Computed values

SrLaCu2Sb2 (P-3m1) by N12-SX -> mean density of states in a window of roughly ±0.2 eV centred on EF 0.305 states/eV per atom
Ni8SnAs2 (100) surface (P-1), 4.1 Å thick layer by HSE06 -> mean density of states in a window of roughly ±0.2 eV centred on EF 0.406 states/eV per atom
Pd5Ag2 (110) surface (C2/c), 9.0 Å thick layer by r2SCAN+rVV10 -> mean density of states in a window of roughly ±0.2 eV centred on EF 1.253 states/eV per atom
La2Rh2Au (100) surface (P4/mbm), 3.7 Å thick layer by PBEsol -> mean density of states in a window of roughly ±0.2 eV centred on EF 0.662 states/eV per atom
Cu2Sb2S5 (C2/m) by r2SCAN+D3(BJ)-ATM+SOC -> mean density of states in a window of roughly ±0.2 eV centred on EF 0.557 states/eV per atom
VWAl (11-20) surface (P3m1), 8.7 Å thick layer by PBEsol -> mean density of states in a window of roughly ±0.2 eV centred on EF 0.979 states/eV per atom
CrPd4Au4 (I4/mmm), (110) surface, 11.9 Å film by BEEF-vdW (remark: not the ground state) -> mean density of states in a window of roughly ±0.2 eV centred on EF 0.692 states/eV per atom, spin polarization near the Fermi level 45.96 %, maximum spin magnetic moment on a single atom 3.365 Bohr magnetons
Sc3RuAg2 (P4/mmm), (110) surface, 9.2 Å film by HSE06 -> mean density of states in a window of roughly ±0.2 eV centred on EF 0.633 states/eV per atom
La4AuBr5 (010) surface (C2/m), 8.1 Å thick layer by vdW-DF2 -> mean density of states in a window of roughly ±0.2 eV centred on EF 0.741 states/eV per atom
TaPt (110) surface (P4/mmm), 5.9 Å thick layer by r2SCAN+SOC -> mean density of states in a window of roughly ±0.2 eV centred on EF 0.762 states/eV per atom
Nb2Pt (I4/mcm) by r²SCAN -> mean density of states in a window of roughly ±0.2 eV centred on EF 0.884 states/eV per atom
MoPd4 (10-11) surface (R-3m), 9.5 Å thick layer by HSE03 (remark: doubtful) -> mean density of states in a window of roughly ±0.2 eV centred on EF 0.943 states/eV per atom
LaNiGe (100) surface (P4/nmm), 8.4 Å thick layer by mBEEF -> mean density of states in a window of roughly ±0.2 eV centred on EF 0.741 states/eV per atom
Co3Zn (110) surface (P4/mmm), 7.1 Å thick layer by HSE06 (remark: doubtful: the cells may be in different spin or electronic states, so their differences needn't come from the stated change) -> mean density of states in a window of roughly ±0.2 eV centred on EF 0.263 states/eV per atom, spin polarization near the Fermi level 14.03 %, maximum spin magnetic moment on a single atom 2.258 Bohr magnetons
La2NBi (100) surface (P4/nmm), 11.9 Å thick layer by PBEsol -> mean density of states in a window of roughly ±0.2 eV centred on EF 0.225 states/eV per atom
Mg3Ga (Pm-3m) by r2SCAN+SOC -> mean density of states in a window of roughly ±0.2 eV centred on EF 0.360 states/eV per atom, average vF 10.40 10⁵ m/s
Mn3B2 (101) surface (P4/mbm), 6.4 Å thick layer by PBEsol -> mean density of states in a window of roughly ±0.2 eV centred on EF 0.865 states/eV per atom, spin polarization near the Fermi level 19.35 %, maximum spin magnetic moment on a single atom 2.780 Bohr magnetons
C40 niobium digermanide (0001) surface, 11.3 Å thick layer by PBEsol -> mean density of states in a window of roughly ±0.2 eV centred on EF 0.771 states/eV per atom
Pt4AuCu (110) surface (P4/mmm), 5.9 Å thick layer by r2SCAN+SOC -> mean density of states in a window of roughly ±0.2 eV centred on EF 1.145 states/eV per atom
Ti3Se2 (I4/mmm) by LDA -> mean density of states in a window of roughly ±0.2 eV centred on EF 0.480 states/eV per atom
MoIr2Al (110) surface (P4/mmm), 6.0 Å thick layer by MS-PBEl -> mean density of states in a window of roughly ±0.2 eV centred on EF 0.888 states/eV per atom
LaNiAgSi2 (100) surface (P4/nmm), 6.3 Å thick layer by PBEsol (remark: doubtful) -> mean density of states in a window of roughly ±0.2 eV centred on EF 0.740 states/eV per atom
ScSbSe (110) surface (P4/nmm), 5.4 Å thick layer by r2SCAN+rVV10 (remark: doubtful) -> mean density of states in a window of roughly ±0.2 eV centred on EF 0.561 states/eV per atom
Ag4Cu (101) surface (P4/mmm), 8.4 Å thick layer by r2SCAN+rVV10 -> mean density of states in a window of roughly ±0.2 eV centred on EF 0.309 states/eV per atom
InAu7Ge2 (I4/mmm) by HSE06 -> mean density of states in a window of roughly ±0.2 eV centred on EF 0.294 states/eV per atom
CaMgAuIn (010) surface (Cmc21), 15.6 Å thick layer by r²SCAN -> mean density of states in a window of roughly ±0.2 eV centred on EF 0.420 states/eV per atom
TiW3 (Immm) by HSE06 -> mean density of states in a window of roughly ±0.2 eV centred on EF 0.611 states/eV per atom, average vF 5.038 10⁵ m/s
Ti5Rh4Pt (110) surface (P4/mmm), 4.1 Å thick layer by HSEsol -> mean density of states in a window of roughly ±0.2 eV centred on EF 0.702 states/eV per atom
Y6CuSe3S2 (010) surface (C2/m), 11.9 Å thick layer by r²SCAN -> mean density of states in a window of roughly ±0.2 eV centred on EF 0.287 states/eV per atom
Pt5Zn4Ga (101) surface (P4/mmm), 11.2 Å thick layer by HISS -> mean density of states in a window of roughly ±0.2 eV centred on EF 0.249 states/eV per atom
Hf3Ir2CuAl3 (10-10) surface (P-62m), 6.2 Å thick layer by PBEsol (remark: doubtful) -> mean density of states in a window of roughly ±0.2 eV centred on EF 0.683 states/eV per atom
Sr3Al2Si2 (010) surface (Immm), 9.5 Å thick layer by r²SCAN -> mean density of states in a window of roughly ±0.2 eV centred on EF 0.487 states/eV per atom